DFT results

Compound	Space group	System	Theory	Remark	Result	measured
Ir1 La1 Si1	P2_13, #198	at 2 gigapascals	r2SCAN	-	computed bandgap 0.0 eV	Ir1 La1 Si1 (Ir1 La1 Si1 (ZrOS) type, P213) at ambient pressure: band gap 0 eV (a metal, no gap)
La2 Mo1 N6 W1	R3, #146	-	PET-OMat-S (machine-learned potential)	-	formation energy -1.0 eV atom⁻¹	-
TiTaFePt	F-43m	-	r2SCAN	-	average DOS within approximately ±0.2 eV of the Fermi level 1.065 states/eV per atom; average Fermi velocity 2.863 10⁵ m/s; spin polarization around the Fermi energy -7.17 %; G_Hill 50.66 GPa; Hill-averaged Young's modulus 140.1 GPa; elastic constant C11 245.9 GPa	-
Mo1 Ta2 W4	R-3m, #166	-	PET-OMat-S (machine-learned potential)	-	elastic constant C44 114.9 GPa; Poisson's ratio (Voigt–Reuss–Hill average) 0.321; longitudinal sound speed in the polycrystalline material 4.856 km/s; shear sound speed (polycrystalline) 2.492 km/s; θD^el 325.6 K	-
Ir3 Ni2	R-3m, #166	-	r2SCAN	-	atomic volume 13 Å^3/atom	-
Ge1 Si3 Ti1 Zr1	C2, #5	ε_[001] = +3.6%, uniaxial	r2SCAN	-	a-axis lattice constant 5.023 Å; cell parameter along the b axis 8.557 Å; c-axis lattice parameter 5.245 Å; calculated density 5.081 g/cc; nearest-neighbor distance averaged over all atoms 2.650 Å; shortest bond length from Ge to its first coordination sphere 2.612 Å	-
Ir5 Ni1	P4/mmm, #123	-	MACE-MPA-0 (machine-learned potential)	-	atomic volume 14 Å^3/atom	-
C14H12N2O4	P-1, #2	at 1.5 gigapascals	GLLB-SC	doubtful: the cell's symmetry or starting geometry may have kept it from a lower structure	computed bandgap 4.0 eV	-
Cr1 Ge1 O3	Pmma, #51	moments aligned ferromagnetically	rVV10	doubtful	a-axis lattice constant 8.295 Å; cell parameter along the b axis 3.101 Å; c-axis lattice parameter 4.837 Å	-
Ge1 Si5	P-3m1, #164	ε_[0001] = +1%, uniaxial	CHGNet 0.3.0 (machine-learned potential)	-	lowest Γ-point phonon frequency excluding acoustic modes (imaginary reported as negative) 41.96 cm-1	-
Ge2 Mn1	C2/m, #12	-	HSEsol	-	computed bandgap 0.0 eV	-
Cs3 Cu2 I1	P4/mmm, #123	in the Cs3Au2I lattice	MACE-MPA-0+D3(BJ) (machine-learned potential)	-	compression modulus 11 GPa	-
YAlC	Cmcm	-	PET-MAD-S 1.6 (machine-learned potential)	without LO-TO splitting	ω_max(Γ) 607 cm-1	-
Ni3AgCu2Au2	R3m	-	r2SCAN	-	average DOS within approximately ±0.2 eV of the Fermi level 0.782 states/eV per atom	-
BaSrZn2Cl8	I-4	-	PET-OMat-S (machine-learned potential)	-	lowest Γ-point phonon frequency excluding acoustic modes (imaginary reported as negative) 44.71 cm-1	-
Au4 La1 Sn1	F-43m, #216	-	PBEsol	-	average DOS within approximately ±0.2 eV of the Fermi level 0.375 states/eV per atom	-
MnHgTe2	R-3m	spins parallel	r2SCAN	-	atomic volume 27 Å^3/atom	-
PdGaSn	P4mm	at 4 GPa	PBEsol	-	average DOS within approximately ±0.2 eV of the Fermi level 0.447 states/eV per atom	-
Al1 La1 Se1 Te1	Pm, #6	-	PBEsol	doubtful: the gap is so narrow that the bands may be inverted	average electron effective mass 0.38 mₑ	-
Fe1 Ni4 Ru1	Pmmm, #47	-	SevenNet-0 (machine-learned potential)	-	G_Hill 57.48 GPa; Hill-averaged Young's modulus 158.9 GPa; Poisson's ratio (Voigt–Reuss–Hill average) 0.382; longitudinal sound speed in the polycrystalline material 5.672 km/s; shear sound speed (polycrystalline) 2.478 km/s; θD^el 368.3 K	-
Hf5Fe4Cu	P4/mmm	-	optB88-vdW	-	average DOS within approximately ±0.2 eV of the Fermi level 0.481 states/eV per atom	-
ordered Sn0.75Ge0.25	I-42d, #122	in the InSn3 lattice	rVV10	-	average DOS within approximately ±0.2 eV of the Fermi level 0.538 states/eV per atom	-
C2 Cu1 N3	Cmcm, #63	-	HSE06+D3(BJ)	doubtful	harmonic mean of the directional hole effective masses 1.055 mₑ	-
Co2 V2 Y1	I4/mmm, #139	-	MACE-MPA-0 (machine-learned potential)	doubtful: it relaxed to a cell whose proportions differ from the given one's by over 8%	formation energy -0.1 eV atom⁻¹	-